Computed values

Compound & Method & Remark & Result \\
\hline
Si0.3125Ge0.6875/Si0.40625Ge0.59375 on Ge(001) & HSE06 + SOC & - & barrier height for electrons going from Si$_{0.3125}$Ge$_{0.6875}$ to Si$_{0.40625}$Ge$_{0.59375}$ -0.0921 eV; barrier height for holes going from Si$_{0.3125}$Ge$_{0.6875}$ to Si$_{0.40625}$Ge$_{0.59375}$ 0.0492 eV; calculated energy gap of Si$_{0.3125}$Ge$_{0.6875}$ 0.753 eV; calculated energy gap of Si$_{0.40625}$Ge$_{0.59375}$ 0.710 eV \\
junction between Ga$_{0.4375}$In$_{0.5625}$As and In$_{0.75}$Al$_{0.25}$As$_{0.25}$P$_{0.75}$, pseudomorphic on InP(001) & HSE06 + SOC & - & barrier height for electrons going from Ga0.4375In0.5625As to In0.75Al0.25As0.25P0.75 0.521 eV; barrier height for holes going from Ga0.4375In0.5625As to In0.75Al0.25As0.25P0.75 0.432 eV; calculated energy gap of Ga0.4375In0.5625As 0.601 eV; calculated energy gap of In$_{0.75}$Al$_{0.25}$As$_{0.25}$P$_{0.75}$ 1.55 eV \\
GaP/Al0.4375Ga0.5625As0.125P0.875 on GaP(001) & HSE06 + SOC & - & barrier height for electrons going from GaP to Al$_{0.4375}$Ga$_{0.5625}$As$_{0.125}$P$_{0.875}$ -0.269 eV; barrier height for holes going from GaP to Al$_{0.4375}$Ga$_{0.5625}$As$_{0.125}$P$_{0.875}$ 0.143 eV; calculated energy gap of GaP 2.22 eV; calculated energy gap of Al$_{0.4375}$Ga$_{0.5625}$As$_{0.125}$P$_{0.875}$ 2.09 eV \\
AlP/In0.25Ga0.75P on In0.25Ga0.75P(001) & HSE06 + SOC & - & barrier height for electrons going from AlP to In$_{0.25}$Ga$_{0.75}$P 0.632 eV; barrier height for holes going from AlP to In$_{0.25}$Ga$_{0.75}$P -0.536 eV; calculated energy gap of AlP 2.09 eV; calculated energy gap of In$_{0.25}$Ga$_{0.75}$P 2.18 eV \\
junction between Ge$_{0.875}$Si$_{0.125}$ and Ge, pseudomorphic on Si$_{0.25}$Ge$_{0.75}$(001) & HSE06 + SOC & - & barrier height for electrons going from Ge0.875Si0.125 to Ge -0.0245 eV; barrier height for holes going from Ge0.875Si0.125 to Ge -0.128 eV; calculated energy gap of Ge0.875Si0.125 0.856 eV; calculated energy gap of Ge 0.704 eV \\
junction between GaAs and Ga$_{0.375}$In$_{0.625}$P, pseudomorphic on GaAs(001) & HSE06 + SOC & - & barrier height for electrons going from GaAs to Ga0.375In0.625P 0.0405 eV; barrier height for holes going from GaAs to Ga0.375In0.625P 0.400 eV; calculated energy gap of GaAs 1.30 eV; calculated energy gap of Ga0.375In0.625P 1.75 eV \\
BaSnO3/LaLuO3 on Ba0.5Sr0.5ZrO3(001) & a dielectric-dependent hybrid + SOC & this method failed a lab check: barrier for electrons & barrier height for electrons going from BaSnO$_{3}$ to LaLuO$_{3}$ 4.52 eV \\
junction between Ge and Ge$_{0.8125}$Si$_{0.1875}$, pseudomorphic on Si$_{0.75}$Ge$_{0.25}$(001) & HSE06 + SOC & - & barrier height for electrons going from Ge to Ge0.8125Si0.1875 -0.0936 eV; barrier height for holes going from Ge to Ge0.8125Si0.1875 0.202 eV; calculated energy gap of Ge 0.583 eV; calculated energy gap of Ge0.8125Si0.1875 0.692 eV \\
junction between InP$_{0.5}$As$_{0.5}$ and In$_{0.4375}$Al$_{0.1875}$Ga$_{0.375}$As, pseudomorphic on In$_{0.75}$Al$_{0.25}$As(001) & HSE06 + SOC & - & barrier height for electrons going from InP0.5As0.5 to In0.4375Al0.1875Ga0.375As 0.0895 eV; barrier height for holes going from InP0.5As0.5 to In0.4375Al0.1875Ga0.375As -0.186 eV; calculated energy gap of InP0.5As0.5 0.815 eV; calculated energy gap of In$_{0.4375}$Al$_{0.1875}$Ga$_{0.375}$As 0.719 eV \\
junction between Ga$_{0.125}$In$_{0.875}$As and In$_{0.8125}$Al$_{0.0625}$Ga$_{0.125}$As$_{0.25}$P$_{0.75}$, pseudomorphic on In$_{0.875}$Al$_{0.125}$As(001) & HSE06 + SOC & - & barrier height for electrons going from Ga0.125In0.875As to In0.8125Al0.0625Ga0.125As0.25P0.75 0.425 eV; barrier height for holes going from Ga0.125In0.875As to In0.8125Al0.0625Ga0.125As0.25P0.75 0.190 eV; calculated energy gap of Ga0.125In0.875As 0.338 eV; calculated energy gap of In$_{0.8125}$Al$_{0.0625}$Ga$_{0.125}$As$_{0.25}$P$_{0.75}$ 0.953 eV \\
junction between Ga0.75Al0.25Sb and Ga0.125Al0.875Sb, pseudomorphic on Ga0.125Al0.875Sb(001) & HSE06 + SOC & - & barrier height for electrons going from Ga0.75Al0.25Sb to Ga0.125Al0.875Sb 0.358 eV; barrier height for holes going from Ga0.75Al0.25Sb to Ga0.125Al0.875Sb 0.318 eV; calculated energy gap of Ga0.75Al0.25Sb 0.793 eV; calculated energy gap of Ga0.125Al0.875Sb 1.47 eV \\
GaAs/AlAs0.4375P0.1875Sb0.375 on GaAs(001) & HSE06 + SOC & - & barrier height for electrons going from GaAs to AlAs$_{0.4375}$P$_{0.1875}$Sb$_{0.375}$ 0.0111 eV; calculated energy gap of GaAs 1.30 eV; calculated energy gap of AlAs$_{0.4375}$P$_{0.1875}$Sb$_{0.375}$ 1.20 eV \\
junction between SrSnO$_{3}$ and K$_{0.5}$Ag$_{0.5}$Ta$_{0.75}$Sb$_{0.25}$O$_{3}$, pseudomorphic on K$_{0.5}$Ag$_{0.5}$Ta$_{0.75}$Sb$_{0.25}$O$_{3}$(001) & a dielectric-dependent hybrid + SOC & this method failed a lab check: barrier for electrons & barrier height for electrons going from SrSnO$_{3}$ to K$_{0.5}$Ag$_{0.5}$Ta$_{0.75}$Sb$_{0.25}$O$_{3}$ -0.0639 eV \\
In0.4375Al0.5625As0.25Sb0.75/Al0.75Ga0.25Sb on InP0.5625Sb0.4375(001) & HSE06 + SOC & - & barrier height for electrons going from In$_{0.4375}$Al$_{0.5625}$As$_{0.25}$Sb$_{0.75}$ to Al$_{0.75}$Ga$_{0.25}$Sb 0.334 eV; barrier height for holes going from In$_{0.4375}$Al$_{0.5625}$As$_{0.25}$Sb$_{0.75}$ to Al$_{0.75}$Ga$_{0.25}$Sb 0.00298 eV; calculated energy gap of In$_{0.4375}$Al$_{0.5625}$As$_{0.25}$Sb$_{0.75}$ 1.06 eV; calculated energy gap of Al$_{0.75}$Ga$_{0.25}$Sb 1.40 eV \\
Si0.59375Ge0.40625/Si0.9375Sn0.0625 on Si0.5Ge0.5(110) & HSE06 + SOC & - & barrier height for electrons going from Si$_{0.59375}$Ge$_{0.40625}$ to Si$_{0.9375}$Sn$_{0.0625}$ -0.171 eV; barrier height for holes going from Si$_{0.59375}$Ge$_{0.40625}$ to Si$_{0.9375}$Sn$_{0.0625}$ 0.131 eV; calculated energy gap of Si$_{0.59375}$Ge$_{0.40625}$ 1.00 eV; calculated energy gap of Si$_{0.9375}$Sn$_{0.0625}$ 0.962 eV \\
In0.625Al0.375Sb/InAs0.1875Sb0.8125 on InAs0.1875Sb0.8125(001) & HSE06 + SOC & a layer has next to no gap & barrier height for electrons going from In$_{0.625}$Al$_{0.375}$Sb to InAs$_{0.1875}$Sb$_{0.8125}$ -0.623 eV; barrier height for holes going from In$_{0.625}$Al$_{0.375}$Sb to InAs$_{0.1875}$Sb$_{0.8125}$ -0.0606 eV; calculated energy gap of In$_{0.625}$Al$_{0.375}$Sb 0.667 eV; calculated energy gap of InAs$_{0.1875}$Sb$_{0.8125}$ -0.0163 eV \\